Sc2CuSi3 [Fmmm] by r²SCAN -> interband ε2 at 3 eV 14, interband ε2 at 5 eV 9.0
UPu4S10 [I4/m, tetragonal] by r²SCAN -> first-neighbor distance r(U–S) 2.78 Å, first-neighbor distance r(Pu–S) 2.80 Å